At the r²SCAN+rVV10 level, a (010) slab of orthorhombic Rb2AgNbS4 (Fddd) (terminated by 2 S, with Rb2AgNb beneath) shows a height of occupied surface states above the valence-band maximum (VBM) of 0.55 eV, an energy of the lowest unoccupied surface state below the CBM of 0.11 eV and an isotropic surface stress f (tensile positive) of -0.2 N/m.
According to r²SCAN+U, a (210) slab of manganosite (manganese(II) oxide) (MnO-terminated, with MnO beneath) has a height of occupied surface states above the valence-band maximum (VBM) of 0.25 eV, an energy of the lowest unoccupied surface state below the CBM of 0.40 eV and an isotropic surface stress f (tensile positive) of 1.8 N/m.
At the DFT (r2SCAN) level, a (10-10) slab of hexagonal La2Si3O9 (P63/m) (terminated by 2 O, with 2 O and 2 La beneath) shows a height of occupied surface states above the valence-band maximum (VBM) of 0.65 eV and an isotropic surface stress f (tensile positive) of 0.8 N/m.
According to r²SCAN+U, the (31-1) surface of Y2MgMnO6 (C2/m) (ending in 2 O over O) has a height of occupied surface states above the valence-band maximum (VBM) of 0.39 eV, an energy of the lowest unoccupied surface state below the CBM of 0.87 eV and an isotropic surface stress f (tensile positive) of 0.8 N/m.